DFT results

low-density a-InGaZnO4 model with ρ = 5.24 g·cm⁻³, O atom (of a hydroxyl; neighbours Zn at 2.04 Å (which has 4 O), Zn at 2.18 Å (5 O), In at 2.24 Å (5 O); H at 0.968 Å; 0.97 Å from the defect) at interstitial H (charge -1; as a hydroxyl; nearest metals Zn at 2.5 Å, In at 2.7 Å, Zn at 2.7 Å, Ga at 3.0 Å and Zn at 3.2 Å) by HSE06 on r²SCAN geometries (remark: such values missed their lab check; a learned potential made the glass; metals trap two of the electrons, and in HSE06 such forms are almost never as stable as charge +1; includes a lasting rearrangement of the glass) => quadrupole coupling C_Q of ¹⁷O -6.63 MHz, field-gradient asymmetry η 0.28